Calculated properties

Within revTPSS, AgHfMgY in No. 99 is found to have a density of states N(E) averaged over approximately E$_{F}$ ± 0.2 eV of 1.080 states/eV per atom and a ⟨v$_{F}$⟩ of 2.660 10⁵ m/s.

Within DFT-r2SCAN, Ta2Pt3 in Immm is found to have a volume of 16.1 Å^3/atom.